Simulation summary

Within DD-PBE0 on HSE06 geometries, Ti on Sn's site in rutile SnO2 (P42/mnm) (charge +1, spin 1/2, about C2v symmetry, nucleus: Sn with 6 O at 2.06 to 2.09 Å, 4.2 Å from the atom with the most spin, mean of 4 alike) (remark: the isotropic part lacks core polarization) is found to have an a_iso(¹¹⁹Sn) of 7.90 MHz and an anisotropic part (A∥ − a)/2 of the ¹¹⁹Sn hyperfine interaction of -0.36 MHz.